{"compound": "the reaction W(CH3)2* → W(CH2)(CH3)* + H* on W(110)", "method": "harmonic transition-state theory on optB88-vdW//rev-vdW-DF2", "remark": "the same calculation in rev-vdW-DF2 missed its lab check on barriers", "log10 kf(200 °C) in s⁻¹": 9.7, "log10 kf(300 °C) in s⁻¹": 10.3, "log10 kf(400 °C) in s⁻¹": 10.8, "log10 of the reverse rate constant in s⁻¹ at 300 °C, per site at unit coverages": 8.6}
{"compound": "reaction HF* → F* + H* on Mo/Si-terminated tetragonal MoSi2(110)", "method": "harmonic transition-state theory on optB88-vdW//rev-vdW-DF2", "remark": "the same calculation in rev-vdW-DF2 missed its lab check on barriers", "log10 kf(200 °C) in s⁻¹": 9.6, "log10 kf(300 °C) in s⁻¹": 10.0, "log10 kf(400 °C) in s⁻¹": 10.4, "log10 of the reverse rate constant in s⁻¹ at 300 °C, per site at unit coverages": 0.8, "log10 of the reactive sticking coefficient at 300 °C": -1.4}